Computed values

r2SCAN meta-GGA run on MgHg3S2Te2 [R3m], (0001)-plane biaxial strain: +2%, cell clamped out of plane finished: mean NN distance = 2.671 angstrom, smallest first-neighbour distance of sulfur = 2.564 angstrom, largest S–ligand distance in the first coordination shell = 2.690 angstrom